Calculated properties

compound & space group & case & method & result \\
\hline
ordered W$_{0.5}$Mo$_{0.5}$O$_{3}$ & P2$_{1}$, No. 4 & - & r²SCAN+U+rVV10 & bulk modulus 49 GPa \\
calcite-type ScBO3 & R-3c & Be on B's site & r²SCAN, against HSE06's band edges & defect's acceptor level, above the valence-band top 1.42 eV; defect's deepest level, from the nearer band edge 1.42 eV \\
Ta$_{30}$N$_{49}$ (tantalum nitride) & Cm, No. 8 & (010)-oriented surface, slab: large & r²SCAN & adsorption energy of N by r2SCAN -2.41 eV \\
ordered In$_{0.5}$Al$_{0.5}$N & Pna2$_{1}$, No. 33 & (120)-oriented surface & r²SCAN & surface energy 1.9 J/m² \\
Zn$_{2}$GaPN$_{4}$ & P2$_{1}$, No. 4 & (101)-oriented surface & r²SCAN & surface energy 1.5 J/m² \\
AcGaO3 & Imma & - & r²SCAN & volume 12 Å³ per atom \\
ordered Cs$_{0.5}$Rb$_{0.5}$Ta$_{2}$O$_{5}$F & I-4m2, No. 119 & - & HSE06 & theoretical least direct gap 5.45 eV \\
AgCuBeSiTe4 & I-4 & - & HSE06+D3 & theoretical band gap 1.8 eV \\